Calculated properties

Within HSE06 hybrid DFT, a Cu2NiLa(001) slab in P-1, #2 (film thickness 12.0 Å) is found to have a vacuum work function of 3.7 eV.
Within MGGAC, Ti-site Rh (Rh_{Ti}) (site 1 of 2) in γ-trititanium pentoxide in C2/c, #15 (1/12 substitution) is found to have a DOS within ~0.4 eV of EF of 0.554 states/eV per atom.
Within MACE-MPA-0 (machine-learned potential), a neutral Sr vacancy defect (Vac_{Sr}) in Sr4LiB3N6 in Im-3m, #229 (28-site supercell, all Δμ = 0 relative to the elemental phases) is found to have a ΔEf of 3.7 eV.
Within r2SCAN meta-GGA, a Ni5Ge(010) slab in Cmmm, #65 (film thickness 5.2 Å) is found to have a calculated bandgap energy of 0.0 eV.
Within r2SCAN meta-GGA, Ta3Sr2Ba2NaO12 in Fmmm, #69 is found to have a calculated bandgap energy of 3.5 eV.
Within HSE06 hybrid DFT, SrHN in I4mm, #107 is found to have a calculated smallest direct gap of 3.061 eV.
Within WC, CoRuBaO5 in C2/c, #15 (remark: doubtful) is found to have a DOS within ~0.4 eV of EF of 0.552 states/eV per atom, a degree of spin polarisation around EF of -21.24 % and a maximum atom-resolved spin moment of 2.349 μ_B.
Within r2SCAN meta-GGA, Co2ZrBSi in I4mm, #107 is found to have a cell length a of 3.604 angstrom and a c-axis lattice parameter of 9.007 angstrom.
Be substituting for Mg in Li2MgCdBi2 in P-4m2 (1 in 4) was studied in DFT (PBEsol), where its ΔE_sub equals 1.5 eV.
an Ir2RuW3(101) slab in P4/mmm, #123 (film thickness 10.7 Å) was studied in DFT-LDA, where its DOS within ~0.2 eV of EF equals 0.863 states/eV per atom.
a GaPdMg(100) slab in Pnma, #62 (film thickness 8.7 Å) was studied in HSEsol, where its DOS within ~0.2 eV of EF equals 0.382 states/eV per atom.
Within HSE06 hybrid DFT, Bi3Ra2SbO12 in C2, #5 is found to have a calculated bandgap energy of 2.8 eV.